crystal  symmetry  theory  remark  energy of mixing from Cd5S4Se and Zn5S4Se in the I-4 structure [meV/atom]
Zn4CdS4Se  I-4  WC  doubtful: it includes the strain energy of another functional's geometry  5.379
Zn3Cd2S4Se  P1  BEEF-vdW  doubtful: it includes the strain energy of another functional's geometry  8.405